Computed values

According to PBEsol+D3(BJ), Ga2In2BAs5 in I-4m2, no. 119 (remark: doubtful: it includes the strain energy of another functional's geometry) has a formation energy of 0.01 eV per atom.